[r2SCAN+rVV10] bare, unpassivated (-111) surface of the monoclinic polymorph of ZrO2, surface Zr atom (bonded to 6 O, and to N of the adsorbate; 1.2 Å below the adsorbate-free surface's top heavy atom) beside reacted Ta(NtBu)(NEt2)3 (split into C12H29N3Ta (on O and Zr) and C4H10N (on Zr)), adsorption density 0.56 nm⁻² (remark: other products may be lower): shortest bond length Zr-O = 2.11 Å, longest bond length Zr-O = 2.41 Å, bond length Zr-N (to the adsorbate) = 2.16 Å